According to PET-OMat-S (machine-learned potential), MnCo2Sn3 (Cmmm, orthorhombic) (remark: without LO-TO splitting) has a maximum zone-center phonon frequency (no LO-TO splitting) of 250 cm⁻¹.

According to MS-B86bl, Na3AuSe2 (R-3c) has an average volume per atom of 27.3 Å3/atom.

At the HSE06 level, double perovskite strontium aluminum tantalate (Fm-3m, cubic) shows a calculated band gap E_g of 5.18 eV.

At the ωB97X level, ZnSiPSb (I2_12_12_1, orthorhombic) shows a calculated band gap E_g of 5.18 eV.